Simulation summary

According to PBEsol with a finer k-mesh on r2SCAN+rVV10 geometries, an MFM capacitor of tetragonal (P4mm) KNbO3 (001) with its VN(001) top and bottom electrodes shorted (17 cation planes thick, ending in NbO2, rock-salt VN strained to fit the film, abrupt single-domain model) (remark: the same calculation in HSE06 missed its lab check; sensitive to the k-mesh; carriers spilled into the film in r2SCAN+rVV10, so barriers and fields reflect a pinned band edge, not the interface) has an electron injection barrier at the electrode from which the polarization points away of -0.25 eV, an electron Schottky barrier height with polarization pointing toward the interface of -0.29 eV, a hole Schottky barrier height with polarization pointing away from the interface of 1.80 eV and a p-type Schottky barrier with polarisation pointing towards the interface of 1.84 eV.
At the PBEsol on r2SCAN+rVV10 geometries level, N dopant on the O site at the 180° (100) domain wall in orthorhombic Pca2_1 ZrO2 (with the tetragonal pattern kept and the polar layers in register, charge -1, defect at (0.25, 0.75, 0.25) of the non-polar parent's cell, 3-fold O site, one defect per 51 Å² of wall, wall moving with oxygen staying in its cation tetrahedron) (remark: not checked against measurements; depends on the cell's width) shows a domain-wall motion barrier without the defect, for the same wall area of 0.198 eV.
At the rev-vdW-DF2//r2SCAN+rVV10 level, dichlorobis(cyclopentadienyl)hafnium adsorbed on a full inhibitor layer of (dimethylamino)trimethylsilane (bound by SiMe3(NMe2) + H* → SiC3H9* + C2H7N; 2.8 per nm²), less one molecule per cell, on amorphous SiO2 with 4.1 OH per nm² (1.45 nm² cell) (remark: not checked against measurements; one patch of a glass that a learned potential made; the slab has a lower form) shows an adsorption energy for molecular (undissociated) adsorption, negative if favorable of -0.76 eV.
At the DFT (r2SCAN) level, N on Si's site next to Sn on Si's site in diamond cubic Si in Fd-3m (charge 0, C3v symmetry, atom: the defect's N, with 3 Si as neighbours) shows an Einstein wavenumber ν̃_E in the stiffest direction with the remaining atoms held fixed of 553 cm⁻¹, a ν̃_E (intermediate-stiffness axis, all other atoms fixed) of 548 cm⁻¹ and a lowest principal Einstein frequency of the atom with the rest of the lattice held fixed of 255 cm⁻¹.
At the transition-state theory on ωB97M-V//PBE0-D3(BJ) level, the gas-phase reaction Ru(Me-amd)2(CO)2 + NH3 → Ru(NH2)(Me-amd)(CO)2 + HMe-amd (Me-amd: N,N'-dimethylacetamidinato) (remark: not checked against measurements; the saddle lies below the separated products; the reactants first form a complex; the barrier from the reactants' complex may be much higher) shows a log10 of the pseudo-first-order rate constant in s⁻¹ at 100 Pa of co-reactant and 200 °C of -4.3, a log10 of the pseudo-first-order rate constant in s⁻¹ at 100 Pa of co-reactant and 300 °C of -1.8 and a log10 of the pseudo-first-order rate constant in s⁻¹ at 100 Pa of co-reactant and 400 °C of -0.1.
At the PBE0-D3(BJ) level, the gas-phase reaction ZrI4 + NH3 → ZrI3(NH2) + HI (remark: not checked against measurements) shows a ΔH(298 K) of reaction of 70.9 kJ/mol and a ΔS of reaction at T = 298 K and p = 1 bar of 45 J/(mol K).
At the HSE06-D3(BJ)//r2SCAN+rVV10 level, the reaction [C11H19O2]* + MoCl5 → Cl* + [C11H19O2]MoCl4 at a full inhibitor layer of 2,2,6,6-tetramethyl-3,5-heptanedione (enol) (bound by Hthd + NH2* → C11H19O2* + NH3; 1.7 per nm²) on amorphous Si3N4 with 4.3 NH2 and 4.3 NH per nm² (1.16 nm² cell) (remark: not checked against measurements; a structure isn't fully relaxed; from a constrained structure, not a true saddle; its edge-sharing tetrahedra may be unusually reactive; its electronic state is in doubt; one patch of a glass that a learned potential made; the slab has a lower form) shows an activation energy Ea referenced to the adsorbed state of 5.20 eV.
According to DFT (r2SCAN), Th-doped Σ9 (221)[1-10] symmetric tilt grain boundary of fcc Ir (one solute atom per 0.89 nm²) (remark: not checked against measurements) has a ΔE_seg,FS from substitutional bulk Ir, minimum-energy site on either fracture surface, negative if bound of -4.89 eV.
According to RPBE//rev-vdW-DF2, SiI4 on Co/Si-terminated CoSi(100) (remark: the same calculation in rev-vdW-DF2 missed its lab check on binding energies; an adsorbate has partly split) has a harmonic free energy of adsorption at 10 Pa and 200 °C of -0.15 eV, a harmonic free energy of adsorption at 10 Pa and 300 °C of 0.11 eV and a harmonic free energy of adsorption at 10 Pa and 400 °C of 0.36 eV.
According to rev-vdW-DF2 with HSE06 band edges, the nitrogen interstitial (N_i) in zinc-blende InSb in F-43m, cubic (with the pure elements as reservoirs) (remark: an unsure finite-size correction; a lower state may be missing; not checked against measurements) has a defect formation energy with EF halfway between the VBM and CBM of 2.66 eV and an equilibrium charge state for a mid-gap Fermi level of 1 e.
At the DFT (r2SCAN) level, Sn on Hf's site next to interstitial H in monoclinic HfO2 in P21/c (charge +1, C1 symmetry, atom: the defect's H, with 1 O and 1 Hf as neighbours) shows a maximum eigenvalue of the atom's 3×3 on-site Hessian block (all other atoms frozen) of 43.3 eV/Å², a middle eigenvalue of the on-site force-constant matrix with all other atoms held fixed of 3.38 eV/Å², an on-site IFC (softest axis, other atoms fixed) of 2.09 eV/Å² and a decrease in harmonic zero-point energy on replacing hydrogen with deuterium of 90 meV.
According to DFT (r2SCAN), W at the Σ3 (112)[1-10] symmetric tilt grain boundary in fcc Rh (one solute atom per 0.71 nm²) (remark: only its sign was checked against measurements) has a solute-induced change in the work of separation per solute atom in the Rice-Wang model, lowest-energy site on either fracture surface (negative = embrittling) of -0.30 eV and a Δ(2γ_int), solute at its most stable site on either fracture surface of -0.07 J/m².
According to HSE06 on r2SCAN geometries, an O atom (bonded to 1 In, 2 Ga and 1 Zn; to 1 In, 1 Ga and 1 Zn without the defect; 2.51 Å from the defect) at interstitial H (charge -1; as a hydroxyl; nearest metals Zn at 2.5 Å, In at 2.7 Å, In at 2.7 Å, In at 2.9 Å and Ga at 3.1 Å) in amorphous In-Ga-Zn oxide (In:Ga:Zn = 4:2:3) (remark: such values missed their lab check; a learned potential made the glass; it may ionize in a larger cell; metals trap two of the electrons, and in HSE06 such forms are almost never as stable as charge +1) has a C_Q(¹⁷O) of 2.14 MHz.
At the ωB97M-V//ωB97X-D3(BJ) level, the gas-phase dissociative ionization e⁻ + Rh(O2CH)2 → Rh(O2CH) + O2CH⁺ (rearranged) + 2 e⁻ (remark: not checked against measurements) shows a thermodynamic threshold energy at 0 K of 11.39 eV.
At the a collision-limit estimate on ωB97M-V//PBE0-D3(BJ) level, the gas-phase reaction ZnCl(NiPr2) → ZnCl + NiPr2 (remark: not checked against measurements; unsure, as CCSD(T) disagrees) shows an upper bound on log10(k∞/s⁻¹) at 200 °C of -13.9, an upper bound on log10(k∞/s⁻¹) at 300 °C of -8.2 and an upper bound on log10(k∞/s⁻¹) at 400 °C of -4.2.
According to r2SCAN-D4/SMD//B3LYP-D4, the Si-Ge bond-breaking step in wet etching of SiGe (modeled by the Si(GeH3)F2-GeH3 cluster) by liquid water (3 further explicit waters, in pure water, associative path) (remark: this method missed its lab check; ωB97M-V's barriers for Ge and SiGe are far above those from measured etch rates) has an overall free-energy barrier ΔG‡ (25 °C, largest climb from the reactants or any earlier minimum) of 56.5 kJ/mol and a base-10 logarithm of the per-bond Eyring rate (s⁻¹) in neat water at 25 °C of 2.9.
According to DFT (r2SCAN), a cadmium dopant on a silicon site (Cd_Si) in zinc-blende Si0.5Ge0.5 (an ordered alloy, net spin 1 μB at charge -1 and 0 μB at charge -2) (remark: less sure for a partly filled level; the carrier changes its orbital on the way; from an extrapolated curve; such barriers missed their lab check, and real ones can be far lower) has a classical thermal barrier for hole capture from the 1D configuration-coordinate model, starting charge state -2 of 1.07 eV.
At the harmonic transition-state theory on RPBE//rev-vdW-DF2 level, the reaction Al(CH3CH(CH2)CH3)(N(CH3)2)* → Al(CH3CH(CH2)CH3)* + N(CH3)2* on Al-terminated γ-TiAl(110) shows a lg(k_fwd/s⁻¹) at 200 °C of 6.8, a lg(k_fwd/s⁻¹) at 300 °C of 8.0, a lg(k_fwd/s⁻¹) at 400 °C of 8.8 and a log10(k_rev/s⁻¹) at 300 °C, per site at unit coverages of 9.3.
At the ωB97M-V//r2SCAN+rVV10 level, the reaction ZrBr3* + F* → Zr vacancy + ZrFBr3(g) at a top Zr atom (originally bonded to 6 F) on β-ZrF4 (100) surface (1.54 nm² cell) (remark: not checked against measurements; a state may be metastable) shows an etch product desorption energy of 2.89 eV.
At the ωB97M-V/SMD//B3LYP-D4 with no outer waters level, [Si(C3H2O4)(OH)4]2- in aqueous media (trigonal bipyramidal, singlet, ligand bound by 1 carboxyl O; ligand, in any protonation state: malonate) shows a highest occupied orbital eigenvalue εH of -9.514 eV, a lowest unoccupied molecular orbital (LUMO) energy (state may be diffuse) of 0.880 eV, a continuum solvation free energy ΔG_solv of -791.7 kJ/mol and a dipole moment (origin at the center of mass) of 7.03 D.
According to DD-RSH-CAM, the molybdenum interstitial (Mo_i) in corundum-type Ga2O3 (remark: a lower state may be missing; the guest may have taken a host atom's site; this method missed its lab check on levels) has a zero-phonon line for hole capture in charge state +3 of 3.31 eV, a reorganization energy for hole capture by the q = +3 defect of 1.16 eV, a ⟨ħω⟩ (h⁺ capture, initial q = +3) of 75 meV, a lower bound on the Huang–Rhys factor S for hole capture in charge state +3 of 15.4, a ΔEb (classical, nonradiative hole capture, q = +3) of 1.01 eV and an emission peak energy for radiative hole capture in charge state +3 of 2.16 eV.
According to PBEsol on HSE06 geometries, W on In's site next to a vacancy of In in InGaZnO4 in P2/m (Ga and Zn ordered in rows, charge +1, spin 1/2, on the In site with 6 O at a mean 2.19 Å and the In site with 6 O at a mean 2.19 Å, about C1 symmetry, nucleus: Zn with 5 O at 1.97 to 2.20 Å, 2.02 Å from the atom with the most spin) (remark: the isotropic part lacks core polarization) has an isotropic hyperfine coupling constant of ⁶⁷Zn of -24.7 MHz and a Zn-67 anisotropic HFCC A_dip (A∥ = A_iso + 2A_dip) of 6.19 MHz.
At the DFT (r2SCAN) level, indium diffusion by exchange with a vacancy in tetragonal WSi2 in I4/mmm, tetragonal (on Si's site, paired with a vacancy of Si, rich limits set by the pure elements or spontaneous vacancies, ignoring other compounds) (remark: this method missed its lab check; may not be converged with the cell's size; diffusion in real samples may be far faster) shows an activation energy of diffusion with equilibrium vacancies, W-rich of 2.26 eV and an activation energy of diffusion with equilibrium vacancies, Si-rich of 2.73 eV.
According to ωB97M-V//ωB97X-D3(BJ), the reactant complex of the gas-phase reaction Ru(EtCp)2 + Si(OH)(NH2)3 → Ru(OSi(NH2)3)(EtCp) + EtCpH (singlet; second reactant: a molecular model of a silanol on nitride; surface modeled: silicon nitride; EtCpH: 1-ethylcyclopentadiene) (remark: not checked against measurements) has an enthalpy relative to the separated reactants at 298 K of -34.6 kJ/mol.
At the DFT (r2SCAN) level, an In atom (bonded to 6 O; 3.67 Å from the defect) at interstitial H (charge -1; as H on metal; nearest metals Zn at 1.7 Å, In at 1.9 Å, In at 2.9 Å, Zn at 3.1 Å and In at 3.5 Å) in amorphous In-Ga-Zn-O (In:Ga:Zn = 5:1:3) (remark: such values missed their lab check, which had only other elements; a learned potential made the glass; usually not the lowest form at this charge; includes a lasting rearrangement of the glass) shows a ¹¹⁵In nuclear quadrupole coupling constant (C_Q) of -117 MHz and an electric-field-gradient (EFG) asymmetry η of 0.40.
At the HSE06 on r2SCAN+rVV10 geometries level, a free-standing (0001) film of 12 cation layers cut from layered hexagonal (P63/mmc) AlN (indexed on a 3.3 × 3.3 × 4.1 Å cell, bare) (remark: not checked against measurements; the k-mesh can miss a band edge) shows a depth of the bulk conduction band minimum below the mean vacuum level of the two faces of 0.67 eV.
According to RPBE, interstitial O at the asymmetric 61.9° grain boundary (1 -5 5)/(-7 -1 1) (Σ17) in fluorite CoSi2 (site ranked 11 of 77 from the most stable by a learned potential, 0.99 solute atoms per nm²) (remark: not checked against measurements; may depend on the cell's size) has an impurity segregation energy measured from its most stable position in bulk CoSi2 (negative if trapped) of -0.54 eV.
At the ωB97X-D3(BJ) level, the gas-phase insertion reaction of SiH2 with HfCl4 giving Hf(SiH2Cl)Cl3 (remark: the bond is only partly broken in the product) shows a molar reaction entropy ΔrS at T = 298 K and p = 1 bar of -141.6 J/(mol K) and a ΣZPE(products) − ΣZPE(reactants) of 14.7 kJ/mol.
According to RPBE ΔSCF on r2SCAN+rVV10 geometries, a Si atom (in SiH; bonded to H, and to 3 Ru of the surface; one of 2 alike) of reacted Si2H6 (split into H2Si2 (on Ru) and 4 × H (on Ru)) on clean Ru(0001) (coverage 0.99 per nm²) (remark: not checked against measurements; other products may be lower) has a binding-energy shift ΔEB of the Si 2p3/2 level from that of Si bound to 3 H and one Si in gaseous Si2H6 after addition of the adsorbate-free surface's work function φ of -2.29 eV.
According to ωB97M-V//ωB97X-D3(BJ), the gas-phase dissociative ionization e⁻ + W(OH)3 → W(OH)2 + OH⁺ + 2 e⁻ (remark: not checked against measurements; a ground state's spin is unsure) has a thermodynamic threshold energy at 0 K of 17.06 eV.
At the ωB97M-V//r2SCAN+rVV10 level, the reaction Mg* + F* + Hhfac(g) → Mg(hfac)* + HF(g) at a top Mg atom (originally bonded to 5 F) on MgF2 (110) (1.58 nm² cell) (remark: not checked against measurements) shows a ΔE_rxn for the ligand-uptake step of -0.70 eV.
According to hybrid DFT (HSE06), amorphous indium tin oxide with In:Sn = 1:1 (remark: a learned potential made the glass; not checked against measurements) has a mean mn* of 0.222 m_0.